First-principles data

Q: What does PBEsol give for PoGa2Te4 in I4/m, #87?
A: The atomic volume is 30.8 Å³ per atom.

Q: What does r2SCAN give for TaMo4N5 in Amm2, #38?
A: The atomic volume is 10.2 Å³ per atom.

Task: estimate the PBEsol+SOC result for Ni5Ag in P4/mmm.
Answer: density of states N(E) averaged over approximately EF ± 0.2 eV 1.547 states/eV per atom, largest atomic spin magnetic moment 0.645 μ_B and magnitude of the largest atomic orbital magnetic moment 0.056 μ_B

Task: estimate the PET-MAD-S 1.6 (machine-learned potential) result for InAl4PSb4 in I-4, #82.
Answer: minimum optical phonon frequency ω_min at the Γ point (imaginary modes negative) 67.07 cm⁻¹

Q: What does HSE06 give for ZrSn2S5Se in Cm, #8?
A: The CBM effective mass is 0.79 m₀.

Task: estimate the PET-OMat-S (machine-learned potential) result for CsOsF6 in R-3 (+3% uniaxial strain along [1-100]).
Answer: atomic volume 20.0 Å³ per atom

Q: What does r2SCAN give for ZrRhCuSi2 in I-4m2, #119?
A: The intrinsic resistivity at 300 K is 28.6 μΩ·cm.

Q: What does LAK give for Cd4SeSPo2 in I-4, #82?
A: The atomic volume is 34.2 Å³ per atom.

Task: estimate the MACE-MPA-0 (machine-learned potential) result for Zr6AlC in R-3.
Answer: minimum optical phonon frequency ω_min at the Γ point (imaginary modes negative) 63.95 cm⁻¹

Task: estimate the HSE06 result for Ca3SnSe4 in P4/mmm, #123 (at 2 GPa).
Answer: computed minimum direct energy gap 0.608 eV

Task: estimate the PBEsol result for Ca2AuIn3 in Cm, #8.
Answer: minimum optical phonon frequency ω_min at the Γ point (imaginary modes negative) 56.80 cm⁻¹, λep 0.302 and electron MFP at 300 K 9.880 nm

Q: What does BEEF-vdW give for Cs3KLi2P2 in Pm, #6 (+1.12% shear strain between [001] and [010])?
A: The computed minimum direct energy gap is 0.986 eV.

Q: What does MACE-MPA-0 (machine-learned potential) give for PdCuSbO in P4/nmm, #129 (on the lattice of PdCuAsO)?
A: The minimum optical phonon frequency ω_min at the Γ point (imaginary modes negative) is 27.89 cm⁻¹.

Task: estimate the PBEsol result for Sc3AlSi2 in Immm, #71 (+2.25% shear strain between [100] and [010]).
Answer: minimum optical phonon frequency ω_min at the Γ point (imaginary modes negative) 149.1 cm⁻¹

Q: What does r2SCAN give for HfTi3Ta4Ge4 in I4mm, #107?
A: The mass per unit volume is 10.65 g/cm³, the nearest-neighbor distance averaged over all atoms is 2.659 Å, the lattice constant a is 5.357 Å, the c is 14.52 Å, the average bond length from Hf to its 5 closest atoms is 2.733 Å and the average bond length from Ti to its 5 closest atoms is 2.726 Å.

Task: estimate the HSE12s result for MoRuAu in I4mm (remark: without LO-TO splitting).
Answer: highest phonon wavenumber at q = 0 (without LO–TO splitting) 244 cm⁻¹